SrMnWO6 (space group P312) / r2SCAN / net magnetization: 0.33 μB per atom